DFT results

Sr2Ti3O8 (space group C2/m) by AMSET without the carriers' screening of phonons (r2SCAN's bands fitted to HSE06's, with spin-orbit coupling) → mobility of holes at 900 K by AMSET 0.0 cm²/(V s), peak power factor with holes at 900 K by AMSET 1.9 μW/(cm K²), Seebeck coefficient with 10¹⁹ holes per cm³ at 900 K by AMSET 619 μV/K, peak figure of merit with holes at 900 K for an assumed lattice 0.16, mobility of holes at 900 K by AMSET along the second-best axis 0.0 cm²/(V s), rate at which polar phonons scatter holes in the pure crystal at 900 K 1104.5 per ps
tetragonal BeO<sub>2</sub>Zn (space group I-42d) by AMSET without the carriers' screening of phonons (r2SCAN's bands fitted to HSE06's, with spin-orbit coupling) → mobility of holes at 900 K by AMSET 1 cm²/(V s), peak power factor with holes at 900 K by AMSET 6.0 μW/(cm K²), Seebeck coefficient with 10¹⁹ holes per cm³ at 900 K by AMSET 636 μV/K, peak figure of merit with holes at 900 K for an assumed lattice 0.48, mobility of holes at 900 K by AMSET along the second-best axis 1 cm²/(V s), rate at which polar phonons scatter holes in the pure crystal at 900 K 757.4 per ps
trigonal ordered Mg<sub>0.5</sub>Cd<sub>0.5</sub>Se<sub>0.5</sub>S<sub>0.5</sub> (space group P3m1) by AMSET without the carriers' screening of phonons (r2SCAN's bands fitted to HSE06's, with spin-orbit coupling) → mobility of holes at 900 K by AMSET 5 cm²/(V s), peak power factor with holes at 900 K by AMSET 6.7 μW/(cm K²), Seebeck coefficient with 10¹⁹ holes per cm³ at 900 K by AMSET 450 μV/K, peak figure of merit with holes at 900 K for an assumed lattice 0.37, mobility of holes at 900 K by AMSET along the second-best axis 7 cm²/(V s), rate at which polar phonons scatter holes in the pure crystal at 900 K 364.0 per ps
orthorhombic AgGaMg<sub>2</sub>Se<sub>4</sub> (space group Pmn2<sub>1</sub>), temperature: 900, bands: hse06, carriers: holes, doping: 19 by AMSET without the carriers' screening of phonons (r2SCAN's bands fitted to HSE06's, with spin-orbit coupling) → mobility of holes at 900 K by AMSET 2 cm²/(V s), mobility of holes at 900 K by AMSET along the second-best axis 2 cm²/(V s), share of polar phonons in the pure crystal's scattering of holes at 900 K 95 %, rate at which polar phonons scatter holes in the pure crystal at 900 K 420.1 per ps, mobility with 10¹⁹ holes per cm³ at 900 K by AMSET 2 cm²/(V s), conductivity with 10¹⁹ holes per cm³ at 900 K by AMSET 2 S/cm
orthorhombic B<sub>4</sub>WY (space group Pbam) by AMSET without the carriers' screening of phonons (r2SCAN's bands fitted to HSE06's, with spin-orbit coupling) → mobility of holes at 900 K by AMSET 73 cm²/(V s), peak power factor with holes at 900 K by AMSET 70.9 μW/(cm K²), Seebeck coefficient with 10¹⁹ holes per cm³ at 900 K by AMSET 50 μV/K, peak figure of merit with holes at 900 K for an assumed lattice 1.63, mobility of holes at 900 K by AMSET along the second-best axis 31 cm²/(V s), rate at which polar phonons scatter holes in the pure crystal at 900 K 30.5 per ps
ZrSnO3 (space group R-3) by AMSET without the carriers' screening of phonons (r2SCAN's bands fitted to HSE06's, with spin-orbit coupling) → mobility of holes at 900 K by AMSET 7 cm²/(V s), peak power factor with holes at 900 K by AMSET 2.4 μW/(cm K²), Seebeck coefficient with 10¹⁹ holes per cm³ at 900 K by AMSET 335 μV/K, peak figure of merit with holes at 900 K for an assumed lattice 0.18, mobility of holes at 900 K by AMSET along the second-best axis 8 cm²/(V s), rate at which polar phonons scatter holes in the pure crystal at 900 K 395.2 per ps
monoclinic CaGeSe<sub>2</sub> (space group Pm) by AMSET without the carriers' screening of phonons (r2SCAN's bands fitted to HSE06's, with spin-orbit coupling) → mobility of holes at 900 K by AMSET 18 cm²/(V s), peak power factor with holes at 900 K by AMSET 15.1 μW/(cm K²), Seebeck coefficient with 10¹⁹ holes per cm³ at 900 K by AMSET 386 μV/K, peak figure of merit with holes at 900 K for an assumed lattice 0.68, mobility of holes at 900 K by AMSET along the second-best axis 19 cm²/(V s), rate at which polar phonons scatter holes in the pure crystal at 900 K 227.0 per ps
monoclinic In<sub>5</sub>S<sub>7</sub>Tl (space group P2<sub>1</sub>/m), temperature: 900, bands: hse06, carriers: holes, doping: 19 by AMSET without the carriers' screening of phonons (r2SCAN's bands fitted to HSE06's, with spin-orbit coupling) → mobility of holes at 900 K by AMSET 5 cm²/(V s), mobility of holes at 900 K by AMSET along the second-best axis 6 cm²/(V s), share of polar phonons in the pure crystal's scattering of holes at 900 K 96 %, rate at which polar phonons scatter holes in the pure crystal at 900 K 449.7 per ps, mobility with 10¹⁹ holes per cm³ at 900 K by AMSET 5 cm²/(V s), conductivity with 10¹⁹ holes per cm³ at 900 K by AMSET 8 S/cm
Zn2OS (space group I-42d) by AMSET without the carriers' screening of phonons (r2SCAN's bands fitted to HSE06's, with spin-orbit coupling) → mobility of holes at 900 K by AMSET 1 cm²/(V s), peak power factor with holes at 900 K by AMSET 7.0 μW/(cm K²), Seebeck coefficient with 10¹⁹ holes per cm³ at 900 K by AMSET 570 μV/K, peak figure of merit with holes at 900 K for an assumed lattice 0.47, mobility of holes at 900 K by AMSET along the second-best axis 1 cm²/(V s), rate at which polar phonons scatter holes in the pure crystal at 900 K 529.8 per ps
rhombohedral BrSbSr<sub>2</sub> (space group R-3m) by AMSET without the carriers' screening of phonons (r2SCAN's bands fitted to HSE06's, with spin-orbit coupling) → mobility of holes at 900 K by AMSET 1 cm²/(V s), peak power factor with holes at 900 K by AMSET 2.4 μW/(cm K²), Seebeck coefficient with 10¹⁹ holes per cm³ at 900 K by AMSET 444 μV/K, peak figure of merit with holes at 900 K for an assumed lattice 0.17, mobility of holes at 900 K by AMSET along the second-best axis 2 cm²/(V s), rate at which polar phonons scatter holes in the pure crystal at 900 K 769.3 per ps
Sc3InS6 (space group C2/c), temperature: 900, bands: hse06, carriers: holes, doping: 19 by AMSET without the carriers' screening of phonons (r2SCAN's bands fitted to HSE06's, with spin-orbit coupling) → mobility of holes at 900 K by AMSET 3 cm²/(V s), mobility of holes at 900 K by AMSET along the second-best axis 2 cm²/(V s), share of polar phonons in the pure crystal's scattering of holes at 900 K 97 %, rate at which polar phonons scatter holes in the pure crystal at 900 K 489.4 per ps, mobility with 10¹⁹ holes per cm³ at 900 K by AMSET 2 cm²/(V s), conductivity with 10¹⁹ holes per cm³ at 900 K by AMSET 4 S/cm
layered perovskite Ca<sub>3</sub>O<sub>7</sub>Ti<sub>2</sub> by AMSET without the carriers' screening of phonons (r2SCAN's bands fitted to HSE06's, with spin-orbit coupling) → mobility of holes at 900 K by AMSET 0.0 cm²/(V s), peak power factor with holes at 900 K by AMSET 1.9 μW/(cm K²), Seebeck coefficient with 10¹⁹ holes per cm³ at 900 K by AMSET 652 μV/K, peak figure of merit with holes at 900 K for an assumed lattice 0.17, mobility of holes at 900 K by AMSET along the second-best axis 0.0 cm²/(V s), rate at which polar phonons scatter holes in the pure crystal at 900 K 604.2 per ps
Ag2InGaSe4 (space group I-4) by AMSET without the carriers' screening of phonons (r2SCAN's bands fitted to HSE06's, with spin-orbit coupling) → mobility of holes at 900 K by AMSET 7 cm²/(V s), peak power factor with holes at 900 K by AMSET 10.8 μW/(cm K²), Seebeck coefficient with 10¹⁹ holes per cm³ at 900 K by AMSET 478 μV/K, peak figure of merit with holes at 900 K for an assumed lattice 0.66, mobility of holes at 900 K by AMSET along the second-best axis 7 cm²/(V s), rate at which polar phonons scatter holes in the pure crystal at 900 K 212.8 per ps
tetragonal Ge<sub>2</sub>O<sub>6</sub>Zr (space group P4<sub>2</sub>/mnm), temperature: 900, bands: hse06, carriers: holes, doping: 19 by AMSET without the carriers' screening of phonons (r2SCAN's bands fitted to HSE06's, with spin-orbit coupling) → mobility of holes at 900 K by AMSET 1 cm²/(V s), mobility of holes at 900 K by AMSET along the second-best axis 1 cm²/(V s), share of polar phonons in the pure crystal's scattering of holes at 900 K 100 %, rate at which polar phonons scatter holes in the pure crystal at 900 K 909.1 per ps, mobility with 10¹⁹ holes per cm³ at 900 K by AMSET 1 cm²/(V s), conductivity with 10¹⁹ holes per cm³ at 900 K by AMSET 2 S/cm